First-principles data

tetragonal Ca1 Ga2 In2 [I4/mmm] by r²SCAN => states at the Fermi level 0.24 per eV per atom
Nb2Ru5Ge [Pbam] by r²SCAN => colour CIELAB (L*) 81, colour CIELAB (a*) -2, colour CIELAB (b*) -3, colour CIELAB (C*) 4
monoclinic Co2 In3 Y3 [C2/m] by r²SCAN => largest spin moment within a sphere 1.57 μB
orthorhombic In1 Sn1 [Cmmm] by r²SCAN => resistivity times mean free path along worst axis 8.10 ×10⁻¹⁶ Ω m²